DFT results

| Crystal | Space group | Case | Theory | Remark | Result |
|---|---|---|---|---|---|
| non-crystalline SiO<sub>2</sub> on rutile SnO<sub>2</sub>(101) | - | Si atom (bonded to 4 O at 1.58 to 1.68 Å; 0.7 Å into the amorphous SiO2 from the interface) in a stack | r2SCAN ΔSCF on HSE06 geometries | atoms' shifts narrowly missed their lab check; one small model of the interface; the frozen core made Si's shifts 12% too large in test molecules | silicon 2p binding energy minus its average over the interior of the amorphous SiO<sub>2</sub> layer -0.47 eV |
| Si(001)–SiO<sub>2</sub> interface model 3 | - | Si atom (bonded to 1 H at 1.48 Å and 3 Si at 2.31 to 2.33 Å; bonded to the added H; 2.1 Å into the Si from the interface) at a Si vacancy with added 3 H (charge 0; spin moment 1 μB; 3.3 Å into the Si from the interface) in a stack | r2SCAN ΔSCF on HSE06 geometries | atoms' shifts narrowly missed their lab check; one small model of the interface; the mean of any spin-split line; the frozen core made Si's shifts 12% too large in test molecules | Si 2p core-level shift relative to the same atom in the defect-free structure -0.03 eV |
| pseudomorphic Si<sub>0.5</sub>Ge<sub>0.5</sub> layer on the Si(001) substrate | - | Si atom (bonded to 4 Si at 2.34 to 2.43 Å; 2.3 Å from the defect's centre; 2.0 Å into the Si from the interface) at a Si vacancy (charge -1; spin moment 1 μB; 3.4 Å into the Si from the interface) in a stack | PBEsol ΔSCF on HSE06 geometries | atoms' shifts narrowly missed their lab check; one small model of the interface; the mean of any spin-split line; atoms move off their sites; the frozen core made Si's shifts 12% too large in test molecules; includes this model's interface dipole | ΔE<sub>B</sub>(Si 2p) with respect to the mean E<sub>B</sub> inside the Si<sub>0.5</sub>Ge<sub>0.5</sub> without the defect -0.35 eV |
| cubic Y2O3 | Ia-3 | Ca on Y's site next to Si on Y's site, charge 0, on the Y site with 6 O at 2.25 to 2.33 Å, atom: Si with 4 O at 1.67 to 1.69 Å, part of the defect | HSE06 ΔSCF on r2SCAN geometries | such values missed their lab check; the frozen core may make Si's shifts 10 to 20% too large | Si 2p core-level binding energy shift relative to substitutional Si on the Y site in charge state +1 -0.29 eV |
| 4H-SiC | P6<sub>3</sub>mc, #186 | Be<sub>Si</sub>–N<sub>C</sub>, 4H polytype, charge -1, on the Si site with 4 C at 1.89 to 1.90 Å and the C site with 4 Si at 1.88 to 1.90 Å, atom: Si with 1 N at 1.82 Å and 3 C at 1.88 to 1.89 Å, 1.8 Å from the defect | PBEsol ΔSCF on r2SCAN geometries | such values missed their lab check; the frozen core may make Si's shifts 10 to 20% too large | Si 2p core-level shift relative to the same site in the perfect crystal 0.17 eV; Si 2p core-level binding energy shift relative to the average over Si sites in the perfect crystal 0.15 eV |
| HfO<sub>2</sub>/SiO<sub>2</sub> gate stack on Si(110) | - | Si atom (bonded to 4 O at 1.58 to 1.68 Å; 2.8 Å from the defect's centre; 1.5 Å into the amorphous SiO2 from the SiO2/HfO2 interface nearest the channel's upper face) at an O vacancy (charge +2; 0.6 Å into the amorphous SiO2 from the SiO2/HfO2 interface nearest the channel's upper face) in a stack | HSE06 ΔSCF | atoms' shifts narrowly missed their lab check; one small model of the interface; includes a wider rearrangement of the stack; the frozen core made Si's shifts 12% too large in test molecules; includes this model's interface dipole | Si 2p binding energy shift with respect to the average in the interior of defect-free silicon 4.67 eV |
| GaAs | - | Ga<sub>As</sub>–Si<sub>As</sub>, charge -1, atom: Si with 4 Ga at 2.38 to 2.45 Å, part of the defect | r2SCAN ΔSCF | such values missed their lab check; one k-point can split like atoms by about 0.3 eV; the frozen core may make Si's shifts 10 to 20% too large | Si 2p core-level binding energy shift relative to substitutional Si on the Ga site in charge state +1 -2.67 eV; Si 2p BE shift due to initial-state effects, relative to the Si-on-Ga defect at q = +1 -2.49 eV; final-state contribution to the Si 2p core-level shift relative to Si on the Ga site in charge state +1 -0.18 eV |
| zinc-blende GaP | F-43m | Mg on Ga's site next to Si on Ga's site, charge 0, atom: Si with 4 P at 2.24 to 2.29 Å, part of the defect | r2SCAN ΔSCF | such values missed their lab check; one k-point can split like atoms by about 0.3 eV; the frozen core may make Si's shifts 10 to 20% too large | Si 2p core-level binding energy shift relative to substitutional Si on the Ga site in charge state +1 -0.33 eV; Si 2p BE shift due to initial-state effects, relative to the Si-on-Ga defect at q = +1 -0.35 eV; final-state contribution to the Si 2p core-level shift relative to Si on the Ga site in charge state +1 0.02 eV |
| SiO<sub>2</sub> (nitrided) on SiC (4H polytype, polar planes) | - | Si atom (bonded to 1 H at 1.51 Å, 3 O at 1.66 to 1.76 Å and 1 N at 1.92 Å; bonded to the added H; 2.0 Å into the amorphous SiO2 from the interface at the Si face (0001) of 4H-SiC) at interstitial H (charge -1; 3.1 Å into the amorphous SiO2 from the interface at the Si face (0001) of 4H-SiC) in a stack | HSE06 ΔSCF | atoms' shifts narrowly missed their lab check; one small model of the interface; the frozen core made Si's shifts 12% too large in test molecules | Si 2p core-level shift relative to the same atom in the defect-free structure -1.50 eV |
| monoclinic-phase (001) HfO<sub>2</sub> on top of a-SiO<sub>2</sub> | - | Si atom (bonded to 3 O at 1.60 to 1.63 Å and 1 Si at 2.37 Å; 1.3 Å from the defect's centre; 4.0 Å into the amorphous SiO2 from the interface) at an O vacancy (charge 0; 4.6 Å into the amorphous SiO2 from the interface) in a stack | HSE06 ΔSCF | atoms' shifts narrowly missed their lab check; one small model of the interface; the frozen core made Si's shifts 12% too large in test molecules | Si 2p core-level shift relative to the same atom in the defect-free structure -0.74 eV |
| sinoite (Si<sub>2</sub>N<sub>2</sub>O) | - | N<sub>O</sub>–N<sub>O</sub>, charge +2, atom: Si with 4 N at 1.68 to 1.95 Å, 1.9 Å from the defect | r2SCAN ΔSCF | such values missed their lab check; the frozen core may make Si's shifts 10 to 20% too large; less sure, as charge may have moved towards the hole | ΔE<sub>B</sub>(Si 2p) relative to the perfect crystal 1.46 eV; core-hole screening component of the silicon 2p XPS chemical shift vs. the defect-free crystal -0.30 eV |
| GaN(0001)–Al<sub>2</sub>SiO<sub>5</sub> interface structure | - | added Si atom (bonded to 3 N at 1.70 to 1.71 Å; 1.4 Å into the GaN from the interface at the Ga face (0001) of GaN) at a Ga dangling bond (backed by three N) with Si in place of the Ga (charge +2; 1.4 Å into the GaN from the interface at the Ga face (0001) of GaN) in a stack | HSE06 ΔSCF | atoms' shifts narrowly missed their lab check; one small model of the interface; the frozen core made Si's shifts 12% too large in test molecules; includes this model's interface dipole | Si 2p binding energy shift relative to the average inside the defect-free amorphous Al<sub>2</sub>SiO<sub>5</sub> 1.30 eV |
| all-amorphous Al<sub>2</sub>O<sub>3</sub>-on-SiO<sub>2</sub> stack | - | Si atom (bonded to 4 O at 1.59 to 1.64 Å; bonded to the added O; 1.8 Å into the amorphous SiO2 from the interface) at interstitial O (charge 0; 0.4 Å into the amorphous SiO2 from the interface) in a stack | r2SCAN ΔSCF on HSE06 geometries | atoms' shifts narrowly missed their lab check; one small model of the interface; includes a wider rearrangement of the stack; atoms move off their sites; a lower structure may be missing; the frozen core made Si's shifts 12% too large in test molecules | Si 2p binding energy shift relative to the average inside the defect-free amorphous SiO<sub>2</sub> -0.42 eV |
| HfO<sub>2</sub>/SiO<sub>2</sub> on strained Si<sub>0.75</sub>Ge<sub>0.25</sub>(001) lattice-matched in plane to Si | - | Si atom (bonded to 2 H at 1.48 to 1.49 Å, 1 O at 1.64 Å and 1 Ge at 2.39 Å; bonded to the added H; 0.1 Å into the amorphous SiO2 from the Si0.75Ge0.25/SiO2 interface at the channel's lower face) at interstitial H (charge +1; 1.4 Å into the amorphous SiO2 from the Si0.75Ge0.25/SiO2 interface at the channel's lower face) in a stack | PBEsol ΔSCF on HSE06 geometries | atoms' shifts narrowly missed their lab check; one small model of the interface; the alloy is an ordered stand-in; not converged with the cell's size; the frozen core made Si's shifts 12% too large in test molecules | Si 2p core-level shift relative to the same atom in the defect-free structure 0.14 eV; Si 2p chemical shift due to initial-state effects, relative to the same atom in the defect-free system 0.15 eV; ΔE<sub>B</sub>^final(Si 2p), screening term only, vs. the same atom without the defect -0.01 eV |
| Si4O5N2 on Si(001) | - | Si atom (bonded to 1 H at 1.47 Å, 2 O at 1.65 to 1.67 Å and 1 N at 1.78 Å; bonded to the added H; 2.5 Å into the amorphous Si4O5N2 from the interface) at an O vacancy with added H (charge -1; 2.1 Å into the amorphous Si4O5N2 from the interface) in a stack | PBEsol ΔSCF on HSE06 geometries | atoms' shifts narrowly missed their lab check; one small model of the interface; the frozen core made Si's shifts 12% too large in test molecules; includes this model's interface dipole | Si 2p binding energy shift with respect to the average in the interior of defect-free silicon 2.80 eV; ΔE<sub>init</sub>(Si 2p) relative to the mean binding energy inside the defect-free Si 1.22 eV; final-state component of the Si 2p CLS (vs. defect-free Si interior average) 1.58 eV |
| hexagonal La<sub>2</sub>O<sub>3</sub> | P-3m1, #164 | Si<sub>La</sub>–H<sub>i</sub>, charge 0, atom: Si with 4 O at 1.65 to 1.68 Å, part of the defect | r2SCAN ΔSCF | such values missed their lab check; the frozen core may make Si's shifts 10 to 20% too large | Si 2p core-level binding energy shift relative to substitutional Si on the La site in charge state +1 -0.05 eV; Si 2p BE shift due to initial-state effects, relative to the Si-on-La defect at q = +1 -0.04 eV; final-state contribution to the Si 2p core-level shift relative to Si on the La site in charge state +1 -0.01 eV |